Simulation summary

In8N5As3 [P3m1], zinc substitutional on indium (site 2 of 8), 1 in every 24 substituted by r2SCAN+rVV10 -> DOS near E_F (about ±0.4 eV) 0.088 states/eV per atom
Mg4Pt4Zn3In [P-43m] by HSE -> V/N 19 Å^3/atom
Ag2AuVSe4 [P-42m] by DFT-LDA (remark: doubtful: the gap is so narrow that the bands may be inverted) -> directionally averaged hole effective mass (harmonic mean) 0.560 m₀
InSbTe2(11-20) surface [R3m], film thickness 10.7 Å by HSE -> computed min. direct gap 0.447 eV
KAuC2 [P4/mmm], neutral antisite carbon on the gold sublattice, supercell of 32 atoms by GGA-PBEsol -> mean outward relaxation of the nearest neighbours around the defect -0.624 Å, largest displacement of a host atom 0.916 Å
Ga4AlAs5 [Cm] by PBEsol+D3(BJ) (remark: doubtful: it includes the strain energy of another functional's geometry) -> enthalpy of formation -0.3 eV/atom
Ba3LiZn2Cd3Ga6 [C2] by r2SCAN+D4 (remark: doubtful: it includes the strain energy of another functional's geometry) -> enthalpy of formation -0.3 eV/atom
Ta2O5 [Cmmm], cerium substitutional on tantalum, 1 in every 12 substituted by r²SCAN -> cell length a 3.876 Å, unit-cell edge length b 13.18 Å, c 3.894 Å, average distance from the dopant site to its 6 nearest neighbors 2.202 Å, volume change per atom 3.065 %
Zr3TiS8, P substituting for S (next to 1 Ti and 2 Zr) in a sheet, 1 in 24 by r²SCAN -> cell length a 7.242 Å, out-of-plane distance between the outermost atoms 2.957 Å, average distance from the dopant site to its 3 nearest neighbors 2.524 Å, relative variation of the area per atom -0.555 %
Sn2PtSe6 [P-31m], 2D sheet, 4 layers thick by DFT-LDA -> ionization potential (IP) 6.0 eV
Ta3Nb4N7 [Amm2], carbon substitutional on nitrogen (site 1 of 7), x_C = 7.14% by r²SCAN -> cell length a 2.877 Å, unit-cell edge length b 2.950 Å, c 35.85 Å, average distance from the dopant site to its 6 nearest neighbors 2.230 Å, volume change per atom 0.362 %
Y2RhPd [P4/mmm], Ni substituting for Pd, 1 in 8 by r²SCAN -> ΔE_sub 1.3 eV